Computed values

compound	symmetry	system	functional	remark	result
ν-SmBO₃	-	Ge replacing B, site 2i at 0.02 0.79 0.24	r2SCAN with HSE06 band edges	further charges may be stable; 4f levels left out	charge-state transition level (+1/−1) referenced to the VBM 3.30 eV; charge-state transition level (+1/−1) under the CBM 3.67 eV
LaScC(001) surface	Pmmn	La termination above C	r2SCAN+rVV10	-	vacuum work function 2.55 eV
MnPdTeO₆(0001) surface	P-31c	half a plane of Mn termination above 3 O, from the bulk band edges	r2SCAN+U	-	electron affinity χ 4.97 eV
Al₂Se₃	Cc	Si replacing Al, site 4a at 0 0.08 0	HSE06	-	charge-state transition level (+1/−1) referenced to the VBM 2.00 eV; charge-state transition level (+1/−1) under the CBM 0.96 eV